{"formula": "BaLa2Co5NiSi6", "sg": "I-4m2", "xc": "r2SCAN", "remark": "the magnetic order is undecided", "maximum local magnetic moment [μ_B]": 1.17, "saturation magnetic polarisation J_s [T]": 0.00, "spin polarization ratio at the Fermi energy (absolute value) [%]": 0.00, "energy advantage of parallel spin alignment over the best alternative arrangement [meV per magnetic atom]": -1}